r2SCAN+rVV10 predicts that As₄Ba₂In₂Sr (C2/m) has a gap slope with pressure of -17.4 meV/GPa, a calculated gap slope with log volume of 0.73 eV, a calculated least direct gap slope with log volume of 1.45 eV and a hydrostatic bulk modulus of 41.9 GPa.

r2SCAN meta-GGA gives CoGaLa₃ (C2/m) a net moment of 0.00 μB/atom.

r2SCAN meta-GGA predicts that Am₂NO (R3̄m) has a mean interband ε2 from 800 to 2500 nm of 8.4.

r2SCAN+rVV10 gives EuRbS₂ (R3̄m) an interband ε2 (0.5 eV) of 2.0, an interband ε2 (0.75 eV) of 2.3, an interband ε2 (1 eV) of 2.1, an interband ε2 (1.25 eV) of 2.1, an interband ε2 (1.5 eV) of 2.3 and an interband ε2 (2 eV) of 1.8.

r2SCAN meta-GGA gives NbSn₃Ti₅ (P6₃/mcm) a states at the Fermi level per eV per atom of its element (Ti 3d) of 0.82, a states at the Fermi level per eV per atom of its element (Nb 4d) of 0.99, a states at the Fermi level per eV per atom of its element (Sn 5s) of 0.011 and a states at the Fermi level per eV per atom of its element (Sn 5p) of 0.089.

r2SCAN+U predicts that Mn3CrO6 (P1) has a mean Bader basin volume (Mn) of 8.2 Å³, a mean Bader basin volume (Cr) of 7.6 Å³ and a mean Bader basin volume (O) of 11.6 Å³.

r2SCAN meta-GGA gives Au₄Pd₃Y (Immm) a permittivity at 633 nm (ε1) of 1.6 and a permittivity at 633 nm (ε2) of 18.

r2SCAN+rVV10 gives K4Sc3UTe8 (R-3m) an other spins edge below the valence band top of 1.11 eV and an other spins edge above the conduction band bottom of 0.08 eV.

r2SCAN meta-GGA predicts that orthorhombic MoPRu has a states at the Fermi level of 0.41 per eV per atom.

r2SCAN meta-GGA gives ordered LiGa₀.₅Al₀.₅Se₂ (I4̄) a hole mass (in the ab plane) of 1.1 m_e and a hole mass (along c) of 0.72 m_e.

r2SCAN meta-GGA gives Al₂Au₄Cu (R3̄m) a field gradient Vzz (Al) of 0.16 ×10²¹ V/m², a field gradient's asymmetry (Al) of 0.00, a quadrupole coupling size (Al) of 0.550 MHz and a highest NQR line (Al) of 0.165 MHz.

r2SCAN meta-GGA gives O₈RbSbV₂ (Pnma) an electrons per atom (filled shells, Sb 5p) of 1.0, a band centre from the valence band top (filled shells, Sb 5p) of -4.81 eV, an electrons per atom (filled shells, O 2p) of 4.9 and a band centre from the valence band top (filled shells, O 2p) of -1.94 eV.

r2SCAN+rVV10 predicts that C₁₀H₁₁CdNO₈ (P1̄) has a bulk modulus of 27 GPa.

r2SCAN meta-GGA predicts that BaFeNd₂S₅ (I4/mcm) has a mean electron mass of 4.30 m_e.

r2SCAN+U gives BaFe₂Nb₄O₁₄ (P1̄) an elastic constant (C24) of -4.4 GPa, an elastic constant (C25) of 2.2 GPa, an elastic constant (C26) of 2.6 GPa, an elastic constant (C34) of -16.9 GPa, an elastic constant (C35) of 9.2 GPa and an elastic constant (C36) of 3.7 GPa.

r2SCAN+rVV10 gives SbSc₅Te₅ (C2/m) a states at the Fermi level per eV per atom of its element (Sc 3d) of 0.77, a states at the Fermi level per eV per atom of its element (Sb 5s) of 0.003, a states at the Fermi level per eV per atom of its element (Sb 5p) of 0.065, a states at the Fermi level per eV per atom of its element (Te 5s) of 0.002 and a states at the Fermi level per eV per atom of its element (Te 5p) of 0.057.

r2SCAN+U predicts that F₆LiMoTl (C2) has an electron density of states mass of 10 m_e, an effective density of conduction states at 300 K of 8.1e+20 per cm³, a distance to the next conduction band of its spin of 2.32 eV, a distance to the conduction bottom of the other spin of 1.10 eV, a hole mass of 6.5 m_e and a hole density of states mass of 8.7 m_e.

r2SCAN meta-GGA gives Bi₂Mn₃O₂Ra₂ (I4/mmm) a calculated band gap of 0.00 eV.

r2SCAN meta-GGA predicts that C₃Si₃Ti₄V₂ (C2/c) has a colour CIELAB (L*) of 73, a colour CIELAB (a*) of 0.00, a colour CIELAB (b*) of 0.00 and a colour CIELAB (C*) of 0.00.

r2SCAN meta-GGA predicts that C₂SnZr₄ (Cmcm) has a plasma frequency of 3.25 eV, a rms Fermi velocity of 4.25 ×10⁵ m/s, a resistivity times mean free path of 20.7 ×10⁻¹⁶ Ω m², a lowest plasma frequency of 2.52 eV, a highest plasma frequency of 4.28 eV and a resistivity times mean free path along best axis of 12.1 ×10⁻¹⁶ Ω m².

r2SCAN meta-GGA predicts that Au₄Ga₂Sc₃Zn₂ (P3̄m1) (remark: elastically unstable) has an elastic constant (C11) of 180 GPa, an elastic constant (C12) of 99.0 GPa, an elastic constant (C13) of 72.5 GPa, an elastic constant (C33) of 89.4 GPa, an elastic constant (C44) of -24.9 GPa and an elastic constant (C14) of -1.6 GPa.

r2SCAN meta-GGA gives HfRhZr₂ (Cmcm) a states at Fermi level with spin-orbit coupling of 0.98 per eV per atom and a cohesive energy with spin-orbit coupling of 6.06 eV/atom.

r2SCAN+rVV10 predicts that As₅BrCa₈ (I4̄) has an energy of formation of -1.52 eV/atom.

r2SCAN meta-GGA predicts that HfIn2 (Cmmm) has a mean Bader basin volume (Hf) of 18.1 Å³ and a mean Bader basin volume (In) of 23.6 Å³.